Simulation summary

A thin film exposing the (100) face of Pd₄Au₄Bi (about 9 Å thick (on the ordered crystal's own axes), with Cu for the outermost Au) was studied in HSE06, where its electron work function equals 4.34 eV.
Within optPBE-vdW, the (100) surface of TiIr2Ga in I4/mmm (4.1 Å film) is found to have an electron work function of 4.35 eV.